Calculated properties

| crystal | space group | case | functional | remark | result |
|---|---|---|---|---|---|
| In4AlP4As | Cm | - | HSE06 | - | calculated largest eigenvalue gap in the neighborhood of the Fermi level 1.389 eV; calculated energy of the lowest unoccupied state relative to the highest occupied state 1.389 eV |
| LaYO3 | P-3m1 | - | HSEsol | - | calculated largest eigenvalue gap in the neighborhood of the Fermi level 5.071 eV; calculated energy of the lowest unoccupied state relative to the highest occupied state 5.071 eV |
| CrF2 | P2_1/c | substitutional O on the F site, biaxial ε∥ = -1.2% on (100), 6.25% O | PBE0 | - | calculated largest eigenvalue gap in the neighborhood of the Fermi level 2.392 eV; calculated energy of the lowest unoccupied state relative to the highest occupied state 2.392 eV; net spin magnetic moment per cell 31 Bohr magnetons; largest on-site spin moment 3.111 Bohr magnetons |
| Sb2Se2Te | R3m | neutral Se vacancy (6-fold site), 35-atom supercell | HSE06@PBE | - | calculated largest eigenvalue gap in the neighborhood of the Fermi level 0.671 eV; calculated energy of the lowest unoccupied state relative to the highest occupied state 0.671 eV |
| W4S3Se5 | P3m1 | substitutional Cl on the Se site (site 3 of 5), 1/15 substitution | r2SCAN+D3(BJ) | - | calculated largest eigenvalue gap in the neighborhood of the Fermi level 0.479 eV; calculated energy of the lowest unoccupied state relative to the highest occupied state 0.000 eV |
| GaAlAs2 | R3m | - | r2SCAN | - | calculated largest eigenvalue gap in the neighborhood of the Fermi level 1.465 eV; calculated energy of the lowest unoccupied state relative to the highest occupied state 1.465 eV |
| LaYNb2O8 | C2 | substitutional Mo on the Nb site (site 2 of 2), 1/4 substitution | HSE06@PBE | - | calculated largest eigenvalue gap in the neighborhood of the Fermi level 2.760 eV; calculated energy of the lowest unoccupied state relative to the highest occupied state 1.771 eV; net spin magnetic moment per cell 1 Bohr magnetons; largest on-site spin moment 0.741 Bohr magnetons |
| KLaTi2O6 | P4/mmm | substitutional N on the O site (site 2 of 3), doped with 16.7% nitrogen | PBEsol | - | calculated largest eigenvalue gap in the neighborhood of the Fermi level 1.129 eV; calculated energy of the lowest unoccupied state relative to the highest occupied state 0.000 eV |
| Ba2SrTi3O9 | P4mm | - | r2SCAN0 | - | calculated largest eigenvalue gap in the neighborhood of the Fermi level 4.426 eV; calculated energy of the lowest unoccupied state relative to the highest occupied state 4.426 eV |
| Ga2AlPAs2 | I-4m2 | neutral Al vacancy, 30-atom supercell | rSCAN | - | calculated largest eigenvalue gap in the neighborhood of the Fermi level 1.493 eV; calculated energy of the lowest unoccupied state relative to the highest occupied state 0.000 eV |
| InGa2AlAs4 | Pm | neutral Ga-on-Al antisite defect, 32-atom supercell | HSE06 | doubtful | calculated largest eigenvalue gap in the neighborhood of the Fermi level 0.797 eV |
| GeSi3O8 | Cmmm | neutral O vacancy (site 3 of 3), 24-atom supercell | r2SCAN0 | - | calculated largest eigenvalue gap in the neighborhood of the Fermi level 4.720 eV; calculated energy of the lowest unoccupied state relative to the highest occupied state 4.720 eV |